First-principles data

Pt substituting for Rh (site 2 of 3) in Sr2Rh4InAs3 (C222) (1 in 12) was studied in MACE-MPA-0 (machine-learned potential), where its ΔE_sub equals 0.2 eV.